DFT results

Q: What does DFT (PBEsol) give for substitutional carbon on the phosphorus site (site 4 of 8) in In₂GaAlP₄ (space group No. 8) (6.25% C substitution)?
A: The unit cell dimension a is 25.99 Å, the unit cell dimension b is 3.914 Å, the c lattice constant is 6.916 Å, the mean dopant-site bond length (CN = 4) is 2.078 Å and the volumetric strain based on volume per atom is -3.420 %.

Task: estimate the DFT (PBEsol) result for substitutional molybdenum on the tantalum site in ordered Ta₀.₅Nb₀.₅P (space group No. 25) (site fraction 1/8).
Answer: N(E) within ~0.4 eV of E_F 0.216 states/eV per atom

Q: What does PBEsol+D3(BJ) give for a neutral Bi-on-Sb antisite in a sheet of Bi4Sb2Te9 (30-atom cell)?
A: The electron affinity (EA) is 4.52 eV.

Task: estimate the hybrid DFT (HSE06) result for the In₂WO₆ (001) surface (space group No. 136) (9.6 Å thick film).
Answer: computed minimum direct band gap 2.833 eV